Simulation summary

Within r2SCAN+rVV10, one V atom on free-standing pristine monolayer 1T-HfS2 (remark: not checked against measurements; the saddle is unconfirmed; an electronic state is unsure; assumes that the spin changes freely) is found to have a penetration barrier through the sheet from the landing site of 2.92 eV.
Within r2SCAN+rVV10, a vacuum-separated ZrO₂ (101) slab containing 5 cation planes and constructed from the tetragonal structure (space group P42/nmc) (-1.5% biaxially strained bare slab, indexed to a 3.6 × 3.6 × 5.2 Å cell) (remark: not checked against measurements) is found to have an in-plane normal stress of the equally strained bulk along the 7.08 Å lattice vector (positive in tension) of -3.82 GPa, a bulk in-plane stress normal to the 7.08 Å cell axis at the film's strain (negative if compressive) of -2.03 GPa, an unsigned in-plane shear stress of the strain-matched bulk in the direction of the 7.08 Å cell edge of 0.00 GPa, a tensile surface stress along the 7.08 Å in-plane lattice vector (compression negative) of 4.91 N/m, a surface stress σs perpendicular to the 7.08 Å cell vector (negative if compressive) of 4.12 N/m and an absolute shear surface stress along the 7.08 Å lattice vector of 0.03 N/m.
Within RPBE, interstitial C at the coincidence interface of Si-terminated CoSi2(111) with Ti(0001) (one solute atom per 0.86 nm², matched at 7:12 surface cells, rotated by 10.9°, Ti strained by -2.2% and -2.2%) (remark: the same calculation in r2SCAN missed its lab check; an idealized interface, with no sites tried inside the Ti; the partner has distorted; the fracture surfaces are metastable; the interface was relaxed in a higher electronic state; the conductor would break within itself first) is found to have a change in Griffith work of interfacial separation per solute atom (Rice-Wang, negative if embrittling), solute on the titanium fracture surface of 0.34 eV.
Within r2SCAN+rVV10//rev-vdW-DF2, HCOOH on Mo(110) with 5.3 preadsorbed Br atoms per nm² (surface cell area 1.12 nm²) (remark: the same calculation in rev-vdW-DF2 missed its lab check on clean surfaces; the layer rearranges into a higher form than its reference, and a lower one may exist) is found to have a ΔE_ads (negative for stable adsorption) of -1.29 eV and an adsorption energy difference from the bare surface (positive if weaker) of 0.64 eV.